{"compound": "andalusite-type Al2GeO5", "method": "r2SCAN", "density [g/cm³]": 3.79, "energy above competing phases [meV/atom]": 22, "cohesive energy [eV/atom]": 5.90}
{"compound": "Nb2SiS", "space_group": "P-6m2", "method": "PBEsol", "density [g/cm³]": 6.50, "energy above competing phases [meV/atom]": 112, "states at Fermi level [per eV per atom]": 0.24}
{"compound": "monoclinic PtAuInBi", "space_group": "P2_1/m", "method": "r2SCAN", "density [g/cm³]": 13.06, "energy above competing phases [meV/atom]": 16, "cohesive energy [eV/atom]": 3.77, "states at Fermi level [per eV per atom]": 0.36}
{"compound": "triclinic K3Pb5ThF17", "space_group": "P1", "method": "r2SCAN", "density [g/cm³]": 6.62, "energy above competing phases [meV/atom]": 18, "cohesive energy [eV/atom]": 4.48}